DFT results

Task: estimate the DFT-PBEsol result for monoclinic Fe10CoPd in C2/m, #12.
Answer: bulk modulus 189 GPa

Task: estimate the DFT-PBEsol result for trigonal Ni5AgIn9 in P31m, #157.
Answer: bulk modulus 105 GPa

Task: estimate the hybrid DFT (HSE06) result for tetragonal MgRh4In3 in I4/mmm, #139.
Answer: bulk modulus 163 GPa

Task: estimate the hybrid DFT (HSE06) result for rhombohedral CsRb2K2LiBi2 in R-3m, #166.
Answer: bulk modulus 11 GPa

Task: estimate the MACE-MPA-0 (machine-learned potential) result for triclinic TiMo2W3PtAl in P1, #1.
Answer: bulk modulus 270 GPa

Task: estimate the HSEsol result for monoclinic CsRbPdSe2 in C2/m, #12.
Answer: bulk modulus 31 GPa

Q: What does DFT-PBEsol give for monoclinic Y2TaNbN4O2 in Pm, #6?
A: The bulk modulus is 179 GPa.

Q: What does PET-OMAD-S (machine-learned potential) give for orthorhombic NbV2W3Mo6 in Cmmm, #65?
A: The bulk modulus is 243 GPa.